Formula & System & Method & Remark & Ti 2p3/2 CLS relative to the substrate component [eV] & Ti 2p3/2 BE shift from the substrate line (initial-state part only) [eV] & Screening component of the substrate-referenced titanium 2p3/2 binding-energy shift [eV] \\
\hline
pristine TiN(100) & surface Ti atom (bonded to 5 N, and to O of the adsorbate; 0.1 Å below the adsorbate-free surface's top heavy atom) beside intact adsorbed SiMe3(OEt), coverage 0.86 per nm² & r2SCAN ΔSCF on r2SCAN+rVV10 geometries & its lab check passed, but had no case like this & 0.19 & 0.31 & -0.12 \\